Computed values

* Ca1 Sr1 Tl14 in P4/mmm, No. 123: r2SCAN density 10.47 g/cm³, energy above competing phases 23 meV/atom, cohesive energy 2.20 eV/atom, states at Fermi level 0.54 per eV per atom
* Hg2 O2 Pd3 in R-3m, No. 166: r2SCAN density 10.01 g/cm³, energy above competing phases 71 meV/atom, cohesive energy 3.04 eV/atom, states at Fermi level 0.34 per eV per atom
* B2 Ga1 Mg2 Rh5 in P4/mbm, No. 127: PBEsol, Reuss's bound at 300 K Reuss bulk modulus at 300 K by PBEsol 191.7 GPa
* Bi2 Po1 Se2 in R-3m, No. 166: HSE06 theoretical least direct gap 0.83 eV
* Ba6 Br4 O12 Te4 in C2/m, No. 12: r²SCAN+rVV10 theoretical band gap 4.0 eV
* rhenium sulfide selenide (ReSeS) in F-43m, No. 216, non-spin-polarized: r²SCAN+rVV10 formation energy -0.6 eV/atom
* RbMgBr3 in P63/mmc: r²SCAN+rVV10 (remark: without LO-TO splitting) highest zone-center phonon 342 cm-1
* Al1 Ca1 H1 O5 Si1 in P2_12_12_1, No. 19: r²SCAN, for one domain at 0 K size of the longitudinal piezoelectric coefficient d along c 0.0 pC/N
* H3 Li2 Na1 in P-3m1, No. 164, carriers: holes: PBEsol, with HSE06's band energies holes' density-of-states mass on HSE06's bands 9.01 mₑ
* C2 O2 Rb1 Zr3 in P6_3/mmc, No. 194: PBEsol magnetic moment 0.0 μB/atom
* scandium niobate (ScNbO4) in I4_1md, No. 109: PBEsol formation energy -3.1 eV/atom
* beryllium titanate (BeTiO3) in Amm2, No. 38: DD-r²SCANH excess of the least direct gap over the band gap by DD-r2SCANH 0.00 eV
* As1 Cu4 Na1 in Cmcm, No. 63: r²SCAN+rVV10 volume 15 Å³/atom
* B1 F6 K2 Na1 in I-4m2, No. 119: r2SCAN density 2.52 g/cm³, cohesive energy 4.47 eV/atom
* Ag1 Ca2 Cl2 P1 in P6_3/mmc, No. 194: r²SCAN+rVV10 volume 25 Å³/atom
* Al3 Ga1 in Pm-3m, No. 221: PBEsol rise of pressure for each kelvin at fixed volume and 300 K by PBEsol 5.22 MPa/K
* Li1 O6 V1 W1 in Cm, No. 8: r²SCAN+rVV10 formation energy -2.4 eV/atom
* Ru2 Ta1 Ti1 in Fm-3m, No. 225: isotropic Eliashberg theory in r²SCAN superconducting temperature by isotropic Eliashberg theory in r2SCAN 6.7 K
* Bi2 Rb1 Zn2 in I4/mmm, No. 139: r²SCAN+rVV10 width of the clear window above the lowest plasmon 0.00 eV, width of the hyperbolic range of photon energy 1.19 eV, chroma C* 16, lightness L* 60, redness a* -3, yellowness b* -16
* SiIBr in Pnma: r²SCAN+D4 volume 35 Å³/atom
* Al1 P1 S2 Zn2 in Imm2, No. 44: r²SCAN+rVV10 density 3.56 g/cm³, energy above competing phases -2 meV/atom, cohesive energy 3.70 eV/atom
* As2 Mn3 in P2_1/m, No. 11: HSE06 theoretical least direct gap 1.23 eV
* I2 Pt1 Rh1 Se2 in P2/m, No. 10: r²SCAN+rVV10 electron effective mass 0.83 m_e
* Ruddlesden–Popper Ba3Zr2O7, temperature: 300: Boltzmann equation in r²SCAN mean lattice thermal conductivity in r2SCAN at 300 K 3.42 W/(m K), lattice thermal conductivity in its worst direction at 300 K by the Boltzmann equation in r2SCAN 2.25 W/(m K), ratio of the best direction's lattice thermal conductivity to the worst's at 300 K by the Boltzmann equation in r2SCAN 1.78, mean width of the phonons, as a share of their frequency, at 300 K by the Boltzmann equation in r2SCAN 4.0 %, share of the lattice thermal conductivity that is tunnelling between modes at 300 K by the Boltzmann equation in r2SCAN 13 %
* As4 Cu1 Ga1 Ge1 Si1 in I-4, No. 82: r2SCAN theoretical least direct gap 0.64 eV
* SrPdHg2 in Cmcm: r2SCAN density 10.30 g/cm³, energy above competing phases -30 meV/atom, cohesive energy 2.27 eV/atom, states at Fermi level 0.47 per eV per atom
* niobium oxide dibromide (NbOBr2) in C2, No. 5: rev-vdW-DF2 density 4.85 g/cm³, energy above competing phases -40 meV/atom
* Na1 Pt1 Se2 Tl1 in Cmc2_1, No. 36: HSE06 with spin-orbit coupling overall share of the valence edge's spins on one axis in HSE06 92 %, valley splitting of the valence edge in HSE06 0.000 meV
* Cu2 Hg1 In3 in Pmma, No. 51: r2SCAN formation energy 0.0 eV/atom
* cesium tetrafluoroargentate(III) (CsAgF4) in I-4m2, No. 119: r2SCAN volume 27 Å³/atom
* Bi2 Hg1 Pb2 Se5 in R-3m, No. 166: r2SCAN static dielectric constant 76
* C1 Cl2 Lu2 in R-3m, No. 166: r²SCAN+rVV10 exfoliation energy 15.0 meV/Å²